Computed values

With r2SCAN+rVV10, we obtain for a surface Si atom (bonded to 3 N, and to Cl of the adsorbate; 0.3 Å below the adsorbate-free surface's top heavy atom; one of 3 alike) beside the adsorbed product of the step HfCl4 → HfCl3* + Cl* on clean β-Si3N4(0001) surface (coverage 0.67 per nm²) (remark: the surface is metastable, as it has a lower form; the product may have lower forms) a shortest bond length Si-N of 1.70 Å, a longest bond length Si-N of 1.72 Å and a bond length Si-Cl (to the adsorbate) of 2.16 Å.